Simulation summary

Rh(111)/LiTaO₃(10−10) stack | r2SCAN+rVV10 (remark: this method failed a lab check: a work of adhesion's change between two substrates) | work of separation: 1.46 J/m2 | work of adhesion Wad (at most 2γ_metal): 1.46 J/m2 | Young–Dupré contact angle: 117 °
cubic ZnS(111)A/tetragonal TeO₂(110) heterointerface | r2SCAN+rVV10 with HSE06 band edges | hole barrier from ZnS into TeO₂: -0.428 eV | electron barrier from TeO₂ into ZnS: -1.15 eV